Simulation summary

crystal  space group  system  theory  average lattice thermal conductivity at 300 K from the Boltzmann transport equation with a machine-learned potential [W/m-K]  maximum directional lattice thermal conductivity κ_lat at T = 300 K (BTE with MLIP force constants) [W/m-K]  LTC in the most thermally resistive direction at 300 K from the phonon Boltzmann equation with MLIP force constants [W/m-K]  κph anisotropy ratio (max/min, 300 K, MLFF + BTE)  average isotopically pure lattice thermal conductivity at 300 K (BTE, machine-learning potential) [W/m-K]  avg. phonon linewidth/frequency (300 K, BTE, ML potential) [%]
CdAl2SnSb4  I-4  temperature: 300  Boltzmann equation in PET-MAD, on a structure that the potential relaxed and DFT didn't  10.59  11.09  9.59  1.16  10.76  0.73
LiZr2Rh2CuSn2  R3m  temperature: 300  Boltzmann equation in PET-MAD, on a structure that the potential relaxed and DFT didn't  2.09  2.12  2.03  1.04  2.10  3.46